{"formula": "orthorhombic molybdenum hemicarbide", "sg": "Pbcn", "case": "Cd diffusion by exchange with a vacancy, on Mo's site, paired with a vacancy of Mo, axes a < c < b, rich limits set by the pure elements or spontaneous vacancies, ignoring other compounds", "xc": "optB86b-vdW on r2SCAN geometries", "remark": "the same calculation in r2SCAN missed its lab check; diffusion in real samples may be far faster", "diffusion activation energy at the equilibrium vacancy concentration under Mo-rich conditions [eV]": 5.24, "diffusion activation energy at the equilibrium vacancy concentration under C-rich conditions [eV]": 4.96}
{"formula": "amorphous In-Zn oxide (In:Zn = 1:5)", "case": "O atom (of a hydroxyl; neighbours Zn at 1.93 Å (which has 4 O), Zn at 1.97 Å (4 O); H at 0.982 Å; 0.98 Å from the defect) at interstitial H (charge +1; as a hydroxyl; nearest metals Zn at 2.4 Å, Zn at 2.6 Å, Zn at 2.6 Å, Zn at 2.8 Å and Zn at 2.9 Å), 1 eV broadening, energy scale calibrated to ZnO's measured peak", "xc": "LAK with a full core hole on r2SCAN geometries", "remark": "such values missed their lab check; a learned potential made the glass; includes a lasting rearrangement of the glass", "O K-edge XANES onset energy at σ = 0.25 Mb [eV]": 533.53, "centre of gravity of the oxygen K-edge X-ray absorption spectrum over 528–548 eV [eV]": 539.33, "E_peak of the O K-edge absorption (single peak) [eV]": 537.6}
{"formula": "amorphous Ga-Zn oxide (Ga:Zn = 1:5)", "case": "Zn atom (bonded to 4 O at 1.96 to 2.02 Å), defect-free, quenched sample 7", "xc": "r2SCAN with semicore states", "remark": "such values missed their lab check; a learned potential made the glass", "⁶⁷Zn NQCC (C_Q) [MHz]": 29.9}
{"formula": "germanium-I", "case": "vanadium interstitial, at the measured lattice, charge +1, spin 2, about Td symmetry, nucleus: V with 10 Ge at 2.57 to 2.87 Å, part of the defect and with the most spin", "xc": "r2SCAN on HSE06 geometries", "remark": "not checked against measurements; a mean over unlike nuclei or directions", "⁵¹V quadrupolar coupling constant [MHz]": 0.00}
{"formula": "*CH3CCHCCH → *CH3CCHC + *CH on the Al-terminated (10-11) facet of Ni2Al3", "xc": "r2SCAN+rVV10//rev-vdW-DF2", "remark": "the same calculation in rev-vdW-DF2 missed its lab check", "Ea from the adsorbed reactant [eV]": 1.41}
{"formula": "pre-reactive complex for the protonolysis reaction Ti(CH3O)2Cl2 + CH3OH → Ti(CH3O)3Cl + HCl in the gas phase", "case": "singlet", "xc": "r2SCAN-D4//ωB97X-D3(BJ)", "remark": "not checked against measurements", "relative enthalpy ΔH at 298 K (isolated reactants taken as zero) [kJ mol⁻¹]": -50.9}
{"formula": "regular Si atom (as a self-trapping site) near the interface of HfO2/nitrided SiO2 on Si(001)", "case": "2.3 Å into the amorphous SiO2 from interface 1, the upper (001) face of Si against SiO2, at a site bonded to 4 O", "xc": "hybrid DFT (HSE06)", "remark": "one site in one model; shallow levels aren't counted", "stable charge q for EV ≤ EF ≤ EC of Si [e]": 0.00}
{"formula": "bare AlN(10-10)", "case": "C atom (in C4F3; bonded to 2 C, and to N of the surface) of reacted hexafluorobutadiene (split into 3 × F (on Al) and C4F3 (on Al and N)), coverage 1.08 per nm²", "xc": "r2SCAN on r2SCAN+rVV10 geometries", "remark": "other products may be lower; less sure, as electrons probably drifted into a level that the hole pulls down", "q_Bader(C) with the core hole (hole charge included) [e]": -0.50, "number of electrons gained by the adsorbate on core-hole formation from Bader analysis, which overestimates the charge transfer": 1.23}